compound  case  functional  remark  result
amorphous InGaZnO4 with 6.9 OH/nm²  band of the antisymmetric C-H stretch of CH3 bonded to Si (4 modes per cell) at the reacting site before the step O-H* + O-SiMe2(NMe2)* → (O)2SiMe2* + HNMe2 (earlier: SiMe2(NMe2)2 binds at O-H and loses NMe2 as HNMe2), lateral cell size 1.2 nm²  r2SCAN+rVV10  such values missed their lab check in r2SCAN+rVV10; one small patch, and a learned potential made the glass  position of the band's lowest-lying mode in the harmonic approximation 3076 cm⁻¹; highest harmonic frequency in the band 3105 cm⁻¹
amorphous In-Ga-Zn oxide (In:Ga:Zn = 2:3:1)  O atom (bonded to 1 In and 2 Ga; 3.34 Å from the defect) at an O vacancy holding one H (charge -1; as H on metal; the missing O was bonded to 2 In and 2 Ga; nearest metals In at 1.6 Å, In at 2.1 Å, Ga at 2.2 Å, Ga at 2.3 Å and Zn at 3.4 Å)  DFT-r2SCAN  not checked against measurements; a learned potential made the glass; metals trap two of the electrons, and in HSE06 such forms are almost never as stable as charge +1; without the cell's charged background, about 0.2 eV higher per unit of positive charge; with the core hole its sign may differ  O 1s binding energy shift without final-state effects, relative to the O average in the defect-free film -0.06 eV; initial-state contribution to the O 1s binding energy shift, referenced to the same atom with no defect present 0.16 eV
Ca+Nb co-substituted ZrO2 with the tetragonal P42/nmc structure (cation-site fractions: 6.25% Ca, 12.5% Nb)  fully relaxed, single Zr26Nb4Ca2O64 SQS  DFT-r2SCAN  the same calculation in r2SCAN+rVV10 missed its lab check; the tetragonal cell is distorted, and is tetragonal only on average; the cell is held, and may deform if free; linear only in small fields; functionals disagree widely  mean static relative permittivity at constant strain 53.7; lowest principal static κ at fixed strain 19.1; median principal value of the static relative permittivity tensor, constant strain 60.1; highest principal component of the static clamped-strain permittivity 81.8
added oxygen atom in amorphous ZrB2  averaged over structural models, ZPE neglected  RPBE on rescaled r2SCAN geometries  not checked against measurements; a cell of the glass isn't fully settled; the settled glass's own saddles weren't calculated, which makes the barrier unsure; for H in metallic glasses such barriers are mostly above the measured ones; a learned potential made the glass  permeation activation energy E_P per atom relative to O2 gas in its triplet state -0.82 eV